DFT results

DFT-r2SCAN gives fcc Rh Σ11 (113)[1-10] symmetric tilt grain boundary containing C solute (preferred segregation site, areal solute density 1/0.84 nm⁻²) a d_min(C-Rh) at the C solute of 2.06 Å, a Bader charge of the C solute of -0.59 e and a Voronoi cell volume of the C solute of 8.6 Å^3. r2SCAN+rVV10 gives C-doped Rh(111)/bilayer graphene coincidence interface (most stable site, one solute atom per 0.81 nm², matched at 13:16 surface cells, rotated by 13.9°, graphene strained by -1.6% and -1.6%) (remark: an idealized interface, with no sites tried inside the graphene) a d_min(C-Rh) at the C solute of 1.86 Å, a Bader charge of the C solute of -0.43 e, a Hirshfeld spin moment of the C solute of 0.00 μB and a Voronoi cell volume of the C solute of 12.2 Å^3.